| Crystal | System | Functional | Remark | Reaction energy (from the separated reactants to the adsorbed products) [eV] |
|---|---|---|---|---|
| amorphous HfO2 with 6.7 OH/nm² | reaction Hf(NO3)4 → Hf(NO3)3* + NO3* at a full inhibitor layer of acetic acid (bound by AcOH + OH* → C2H3O2* + H2O; 6.7 per nm²), less one molecule per cell,, surface cell area 1.19 nm² | r2SCAN+rVV10 | not checked against measurements; one patch of a glass that a learned potential made | -0.65 |